Computed values

r2SCAN meta-GGA predicts that Ta2Nb2Ru(110) (space group I4/mmm) (slab thickness = 6.8 Å) has a work function of 4.49 eV.
DFT (PBEsol) gives a (100)-cut slab of SrAuP (≈8-Å-thick layer with the outermost Au substituted by Ag, indices in the ordered crystal's lattice basis) a work function of 3.14 eV.
r2SCAN meta-GGA predicts that a (11-20) film of Sc2SnN (about 10 Å thick (on the ordered crystal's own axes), with Lu for the outermost Sc) has a work function of 3.08 eV.
r2SCAN meta-GGA gives LaPt2Zn4(100) (space group P42/mnm) (slab thickness = 11.3 Å) a work function of 4.09 eV.
r2SCAN meta-GGA predicts that TiCoSi(010) (space group P21/m) (slab thickness = 3.6 Å) (remark: doubtful) has a work function of 3.94 eV.
r2SCAN meta-GGA gives a freestanding sheet of ordered Hf0.6Ti0.4Se1.6Te0.4 a work function of 5.24 eV.
HSE06 hybrid DFT predicts that Rh3Zn2Sb(11-20) (space group P-3m1) (slab thickness = 8.7 Å) has a work function of 4.79 eV.
GAM gives Y6P5As(010) (space group C2/m) (slab thickness = 11.9 Å) a work function of 3.71 eV.
DFT (PBEsol) gives NiZnAs(001) (space group P4/nmm) (slab thickness = 22.1 Å) a work function of 4.58 eV.
r2SCAN meta-GGA predicts that a (100)-cut slab of RhAs (~11 Å thick, outermost As replaced by Zr) has a work function of 2.82 eV.
DFT (PBEsol) predicts that a (110)-cut slab of AuZn2Ga (~7 Å thick, outermost Au replaced by Ag) has a work function of 4.49 eV.
r2SCAN meta-GGA gives a (100) film of LaIrSn3 (about 10 Å thick (on the ordered crystal's own axes)) a work function of 4.15 eV.
HSE06 hybrid DFT predicts that LaY2In6(10-10) (space group P6/mmm) (slab thickness = 7.4 Å) has a work function of 4.14 eV.
DFT (PBEsol) gives a (010)-cut slab of Hf2ZrIn3 (film thickness ca. 13 Å, Miller indices {110} referred to the underlying tetragonal lattice) a work function of 3.98 eV.
r2SCAN+rVV10 predicts that TiVSi4(001) (space group C2/m) (slab thickness = 14.2 Å) has a work function of 4.39 eV.
DFT (PBEsol) predicts that MgAuSb(110) (space group F-43m) (slab thickness = 13.7 Å) has a work function of 4.06 eV.
DFT (PBEsol) predicts that a (11-20) film of CoCu2Al (about 8 Å thick, with In for the outermost Al) has a work function of 4.37 eV.
r2SCAN meta-GGA gives Ru2Pt3(10-11) (space group R-3m) (slab thickness = 7.0 Å) a work function of 5.23 eV.
HSE06 hybrid DFT gives BaAuAgGe2(100) (space group I-4m2) (slab thickness = 9.1 Å) a work function of 3.65 eV.
HSE06 hybrid DFT predicts that the (100) surface of CoSn4 (space group P4/nbm) (9.3 Å film) has a work function of 4.28 eV.
DFT-LDA predicts that Ti6CrGa5(001) (space group Immm) (slab thickness = 18.0 Å) has a work function of 4.18 eV.
HISS predicts that a (001) film of ZrGa2Al3 (about 12 Å thick (on the ordered crystal's own axes), with Zn for the outermost Al) has a work function of 4.46 eV.
DFT (PBEsol) gives a (101) film of Pt4Au (about 10 Å thick ({531} on the underlying cubic axes), with Cu for the outermost Pt) a work function of 5.00 eV.
optB88-vdW predicts that a (10-10)-cut slab of LaRuZn (thickness: approx. 12 Å, indexing: ordered cell) has a work function of 3.10 eV.
HSE06 hybrid DFT gives La4YAu5(110) (space group P4/mmm) (slab thickness = 7.8 Å) a work function of 2.95 eV.
r2SCAN+SOC gives Co2PdNi6(001) (space group C2/m) (slab thickness = 7.1 Å) a work function of 4.37 eV.
DFT-LDA gives Na6MgSn2(001) (space group C2/m) (slab thickness = 9.2 Å) a work function of 3.00 eV.
DFT (PBEsol) predicts that BaYPd2Ga2(11-20) (space group P-3m1) (slab thickness = 9.0 Å) has a work function of 3.27 eV.
HSE06 hybrid DFT gives the (100) surface of NiAl2 (space group I4/mmm) (6.0 Å film) a work function of 4.44 eV.
rev-vdW-DF2 predicts that Mg2RhSi(11-20) (space group P63/mmc) (slab thickness = 10.4 Å) has a work function of 4.36 eV.
HSE12 predicts that the (101) surface of Sr4SnP (space group P4/mmm) (13.1 Å film) has a work function of 1.99 eV.
v2-sregTM predicts that the (10-11) surface of Ca4Ga2Al (space group R-3m) (4.4 Å film) has a work function of 2.32 eV.